LAK on r2SCAN geometries predicts that an O atom (neighbours Ga at 1.81 Å (which has 4 O), Ga at 1.87 Å (3 O), Ga at 2.12 Å (5 O); 3.41 Å from the defect) at an O vacancy holding one H (charge 0; as H on metal; the missing O was bonded to 2 Ga and 2 Zn; nearest metals Zn at 1.8 Å, Ga at 1.9 Å, Ga at 2.0 Å, Zn at 2.2 Å and Ga at 3.3 Å) in non-crystalline Ga-Zn oxide of metal composition Ga:Zn = 5:1 (remark: not checked against measurements; a learned potential made the glass; it may ionize in a larger cell; this form is never the stable one in HSE06) has a contact hyperfine parameter for O-17 of -96.0 MHz, a smallest-magnitude principal component of the oxygen-17 hyperfine interaction of -88.0 MHz, an intermediate-magnitude ¹⁷O A-tensor principal component of -88.0 MHz and a largest-magnitude principal component of the oxygen-17 hyperfine interaction of -112 MHz.